Ir1 Ni1 Ta1 Zn1 (space group I-4m2), (100) face, 3.9 Å slab | HSE06 | electronic density of states near the Fermi level (within about 0.2 eV) 0.266 states/eV per atom
Al1 Mg5 Sc6 (space group Cmmm), neutral Sc vacancy defect (next to 1 Al, 7 Mg and 6 Sc), supercell of 36 atoms | HSE12s | electronic density of states near the Fermi level (within about 0.4 eV) 0.752 states/eV per atom
Pt2 S2 Se1 Te1 (space group Cm), neutral S-on-Pt antisite defect (next to 3 S, 1 Se and 2 Te), supercell of 36 atoms | r²SCAN+D3(BJ) | average outward relaxation of the first-neighbor shell around the defect 0.062 angstrom | maximum host-atom displacement Δr_max 0.162 angstrom
B1 In5 N3 P3 (space group P3m1) | PET-MAD-S 1.6 (machine-learned potential) | ΔE_f -0.1 eV/atom
As4 In7 P3 (space group R3m) | r²SCAN | unit-cell edge length a 4.258 angstrom | c lattice constant 73.00 angstrom
Ag1 Bi1 F2 S1 (space group Cmcm), substitutional P impurity at the S site, 1 out of 6 | LDA | net spin magnetic moment per cell 1 μ_B | maximum spin magnetic moment on a single atom 0.499 μ_B
Mg2Si (space group P-62m), (10-10) surface, 12.2 Å film | HSE06 | theoretical band gap E_g 0.0 eV [experimental value: bulk Mg2Si (antifluorite, Fm-3m): band gap 0.77 eV (0 K, indirect)]
Ag1 Ga1 Sc1 (space group Immm) | PBEsol | electronic density of states near the Fermi level (within about 0.2 eV) 0.682 states/eV per atom | Hill-averaged shear modulus G_H 47.13 GPa | polycrystalline Young's modulus (Hill) 121.1 GPa | Voigt-Reuss-Hill Poisson ratio ν_VRH 0.285 | longitudinal wave speed c_L in a polycrystal 4.770 km s⁻¹ | transverse elastic wave velocity in the polycrystal 2.615 km s⁻¹
Cd1 Mg2 Se4 Zn1 (space group P3m1), (11-20) face, 10.4 Å slab | r²SCAN+D3(BJ)-ATM | IP 6.1 eV
SbTe5 (space group P2/m), P substituting for Sb, 1 in 4 | MS-B86bl (remark: doubtful: the cells may differ in a second way, such as a distortion that only some of them made, so their differences needn't come from the stated change) | electronic density of states near the Fermi level (within about 0.4 eV) 0.352 states/eV per atom
YGa6AlN8 (space group P-42m), neutral Al-on-Ga antisite (site 1 of 3), 32-atom cell | HSE06 | theoretical largest eigenvalue gap in the neighborhood of the Fermi level 3.125 eV | theoretical HOMO-LUMO gap 3.125 eV
Hf1 S3 Se3 Ti1 Zr1 (space group Cm) | vdW-DF2 | theoretical band gap E_g 0.2 eV